When Hf5BN4 (I4/m) (at 1.5 GPa) is calculated with BLYP, the near-Fermi-level density of states (DOS, window half-width ≈ 0.2 eV) is 0.267 states/eV per atom.

When orthorhombic CuSrO2 (-3% biaxial strain in the (010) plane) is calculated with PBEsol (remark: doubtful: a missing or small moment may come from starting with too little spin, or none), the near-Fermi-level density of states (DOS, window half-width ≈ 0.2 eV) is 0.175 states/eV per atom.

When SrTiPt (P4/nmm) (on the lattice of SrHfPt) is calculated with WC, the near-Fermi-level density of states (DOS, window half-width ≈ 0.2 eV) is 1.074 states/eV per atom.

When In2Cu2Co (P3m1) (at 16 GPa) is calculated with r2SCAN, the near-Fermi-level density of states (DOS, window half-width ≈ 0.2 eV) is 0.481 states/eV per atom and the largest local magnetic moment (spin contribution) is 1.348 μB.

We ran PBEsol on AgCuO2 (Pmna) and found that its near-Fermi-level density of states (DOS, window half-width ≈ 0.2 eV) is 0.506 states/eV per atom.

When Sc2Pd3Pt (R-3m) (on the lattice of Sc2Co3Pt) is calculated with LDA, the near-Fermi-level density of states (DOS, window half-width ≈ 0.2 eV) is 0.667 states/eV per atom.

We ran r2SCAN+SOC on Al2RuTi3N2 (P3m1) and found that its near-Fermi-level density of states (DOS, window half-width ≈ 0.2 eV) is 0.613 states/eV per atom.

When Pd5ScP (P4/mmm) is calculated with PBEsol, the near-Fermi-level density of states (DOS, window half-width ≈ 0.2 eV) is 0.242 states/eV per atom, the G_VRH is 67.13 GPa, the Young's modulus (Voigt–Reuss–Hill average) is 179.3 GPa, the elastic stiffness c11 is 257.1 GPa, the elastic stiffness c12 is 168.9 GPa and the elastic stiffness c13 is 124.5 GPa.

We ran PBEsol on InBa3O (Pm-3m) and found that its near-Fermi-level density of states (DOS, window half-width ≈ 0.2 eV) is 0.925 states/eV per atom, its G_VRH is 17.52 GPa, its Young's modulus (Voigt–Reuss–Hill average) is 45.28 GPa, its elastic stiffness c11 is 57.09 GPa, its elastic stiffness c12 is 26.00 GPa and its elastic stiffness c44 is 18.97 GPa.

When B1 TiC (-1.5% uniaxial strain along [001]) is calculated with LDA, the near-Fermi-level density of states (DOS, window half-width ≈ 0.2 eV) is 0.143 states/eV per atom, the strain energy per atom is 3.884 meV atom⁻¹ and the uniaxial stress (tension positive) is -8.875 GPa.

When GaIn2Te3 (P-3m1) (+2% biaxial strain in the (0001) plane) is calculated with HSE06, the near-Fermi-level density of states (DOS, window half-width ≈ 0.2 eV) is 0.419 states/eV per atom.

When PtAu2 (Immm) is calculated with r2SCAN, the near-Fermi-level density of states (DOS, window half-width ≈ 0.2 eV) is 0.370 states/eV per atom, the mean magnitude of the group velocity on the Fermi surface is 8.450 10⁵ m/s, the polarization-averaged intraband plasma energy is 6.838 eV and the product of resistivity and electron mean free path, averaged over directions is 10.01 10⁻¹⁶ Ω m².

We ran PBEsol on ZrHfCO (R3m) and found that its near-Fermi-level density of states (DOS, window half-width ≈ 0.2 eV) is 0.126 states/eV per atom, its G_VRH is 125.6 GPa, its Young's modulus (Voigt–Reuss–Hill average) is 315.5 GPa, its elastic stiffness c11 is 421.8 GPa, its elastic stiffness c12 is 95.87 GPa and its elastic stiffness c13 is 116.5 GPa.

We ran SCAN on PbSiC3 (R-3m) and found that its near-Fermi-level density of states (DOS, window half-width ≈ 0.2 eV) is 0.103 states/eV per atom.

When CdK2F6 (Fm-3m) (on the lattice of Rb2CdF6) is calculated with HSE06 (remark: doubtful: a missing or small moment may come from starting with too little spin, or none), the near-Fermi-level density of states (DOS, window half-width ≈ 0.2 eV) is 0.935 states/eV per atom.

When Zn2TiSb (P4/mmm) is calculated with r2SCAN+SOC, the near-Fermi-level density of states (DOS, window half-width ≈ 0.2 eV) is 0.621 states/eV per atom.